Simulation summary

Compound; Space group; Case; measured; Method; Remark; Result
L12 In3Y; -; -; -; DFT (r2SCAN); -; heat of formation -0.54 eV/atom
Mn3MgLi2O8; R-3m; neutral O-site vacancy (next to 1 Li and 3 Mn), 28 atoms per supercell; -; DFT-PBEsol; -; "net μ_spin per cell 18 μ_B; largest atomic spin magnetic moment 2.779 μ_B"
Nb; Im-3m; neutral Nb vacancy, 32-atom cell, from the pure elements; Nb (bcc, Im-3m): vacancy formation energy 2.65 eV; DFT-PBE; -; formation enthalpy 2.51 eV
TlAlSSe; R3m; (11-20) surface, 5.5 Å film; -; DFT (LDA); -; electron affinity χ 3.65 eV
MoW3S2O6; Cm; -; -; PET-MAD-S 1.6+D3(BJ) (machine-learned potential); -; "G_VRH 53.00 GPa; E_VRH 137.6 GPa; largest normal-mode wavenumber at the simulation cell's Brillouin-zone center 724.9 cm^-1; enthalpy of mixing ΔH_mix from the Imm2 end members W3MoS8 and W3MoO8 30.95 meV/atom; ν (Hill average) 0.298"
In2Cu3ScO6; C2/m; (010) surface plane, 4.9 Å thick layer; -; DFT-PBEsol; -; electron affinity χ 3.90 eV
WRhO2S2; Cmmm; -; -; PET-MAD-S 1.6 (machine-learned potential); -; atomic volume 14.2 Å³/atom
ZrO2; P42/nmc; (100) surface, 9.0 Å film; ZrO2 (phase not stated): electron affinity 2.07 eV; DFT-PBEsol; -; electron affinity χ 2.27 eV
pyrite iron disulfide; Pa-3; (001) surface plane, 8.0 Å thick layer; -; PW91; doubtful; calculated direct gap Eg,dir 0.603 eV
Ti3CN2; P21/m; (100) surface, 5.2 Å film; -; DFT-PBE; -; "average nearest-neighbor distance 1.935 Å; film thickness (nucleus to nucleus) 4.000 Å; minimum atomic pair distance r_min 1.900 Å"
AlY2LaO6; Cmc2_1; -; -; DFT (r2SCAN); doubtful; orientationally averaged effective hole mass (harmonic average) 2.036 m₀
alpha-SnS; Pnma; sheet, 2 layers; SnS (Pnma): ionisation energy 4.71 eV (single crystal, 300 K, XPS); DFT (LDA); -; valence band maximum below the vacuum level 4.68 eV